{"compound": "NaLiCa4Sb2O2", "space_group": "I4/mmm", "method": "r²SCAN with spin-orbit coupling", "Rashba contribution to the spin texture at the conduction band edge (r2SCAN) [%]": 0.00, "ΔE_valley (VBM, r2SCAN) [meV]": 0.000}